Simulation summary

formula; system; functional; remark; result
N vacancy with added OH near the interface of Si3N4 on the polar faces of GaN; 1.2 Å from the Ga-face GaN (0001) interface (interface 1) into the amorphous Si₃N₄; HSE06; "one site in one model; the passivant doesn't stay bonded at the defect; not checked against measurements"; "OH-radical binding energy (bound if >0), q = +2 before and after binding 7.55 eV; OH-radical binding energy (bound if >0), q = +1 before and after binding 5.39 eV; OH-radical binding energy (bound if >0), q = 0 before and after binding 6.14 eV; binding energy relative to the gas-phase OH radical (positive when bound), Fermi energy at the VBM of GaN 6.40 eV; E_b relative to an isolated OH radical (positive if bound), E_F at midgap of GaN 6.51 eV; energy released on binding a free OH radical, E_F at the CBM of GaN 5.82 eV"
Si dangling bond (backed by two O and one Si) with added OH near the interface of SiO2 on Si(001) (model 2); depth in a-SiO₂ = 0.9 Å, relative to interface 1; r2SCAN; "one site in one model; the defect moves or rebonds away from this site; the site was built around H, so may be tight; a lower structure may be missing; not checked against measurements"; "binding energy relative to the gas-phase OH radical (positive when bound), Fermi energy at the VBM of Si 3.95 eV; E_b (>0 bound, free OH radical reference) at midgap E_F of Si 4.33 eV; energy to remove the bound OH as a free radical, with E_F at the CBM of Si 4.71 eV"
Ge dangling bond (backed by two Si and one Ge) with added OH near the interface of SiO2 on relaxed Si0.75Ge0.25(001); at a depth of 0.9 Å in the Si₀.₇₅Ge₀.₂₅ from interface 1; HSE06; "one site in one model; the site was built around H, so may be tight; a lower structure may be missing; not checked against measurements"; "OH-radical binding energy (bound if >0), q = 0 before and after binding 3.86 eV; binding energy relative to the gas-phase OH radical (positive when bound), Fermi energy at the VBM of Si₀.₇₅Ge₀.₂₅ 3.86 eV; E_b relative to an isolated OH radical (positive if bound), E_F at midgap of Si₀.₇₅Ge₀.₂₅ 3.84 eV; energy released on binding a free OH radical, E_F at the CBM of Si₀.₇₅Ge₀.₂₅ 3.34 eV"
Ge dangling bond (backed by three Ge) with added OH near the SiO₂/Ge(001) interface; z = 1.0 Å into Ge, with z = 0 at interface 2; r2SCAN; "one site in one model; the site was built around H, so may be tight; a lower structure may be missing; its depth differs with its charge; not checked against measurements"; "OH-radical binding energy (bound if >0), q = 0 before and after binding 3.62 eV; binding energy relative to the gas-phase OH radical (positive when bound), Fermi energy at the VBM of Ge 3.36 eV; E_b (>0 bound, free OH radical reference) at midgap E_F of Ge 3.22 eV; energy to remove the bound OH as a free radical, with E_F at the CBM of Ge 3.09 eV"